Q: What does PBEsol+U give for CuAgAu$_2$In$_2$Al$_2$Te$_8$ (C2, monoclinic) (remark: doubtful: it includes the strain energy of another functional's geometry)?
A: The energy of mixing from CuAuInAlTe4 and AgAuInAlTe4 in the I-4 structure is 2.148 meV/atom.